First-principles data

r²SCAN-D4//ωB97X-D3(BJ) predicts that gaseous CuH(vtms) (name: hydrido(vinyltrimethylsilane)copper) (remark: not checked against measurements) has an IE_ad (rearranged cation structure) of 7.57 eV, an adiabatic electron affinity of 0.55 eV and a negative-ion vertical detachment energy of 0.80 eV.
r²SCAN-D4//ωB97X-D3(BJ) gives gaseous GaEt2Cl (name: chlorodiethylgallium) (remark: not checked against measurements) an adiabatic IP of 8.43 eV, an adiabatic electron affinity of 0.59 eV and a negative-ion vertical detachment energy of 1.54 eV.